## Pd₇Cu₂Au₃ [Fmmm]
r2SCAN results
states at Fermi level with spin-orbit coupling: 0.64 per eV per atom